Simulation summary

1. RhIn4 (space group P4/mmm): DFT (r2SCAN) mean Bader charge (Rh) -0.99 e, mean Bader charge (In) 0.25 e